Simulation summary

KScO2 (No. 166) by PET-MAD-S 1.6 (machine-learned potential) (remark: without LO-TO splitting) → highest-frequency Γ mode without LO–TO splitting 517 cm^-1